DFT results

RPBE gives Ag diffusion in fcc Rh (bulk) (remark: the same calculation in r2SCAN missed its lab check) a diffusion activation energy Q, including any defect formation of 3.20 eV.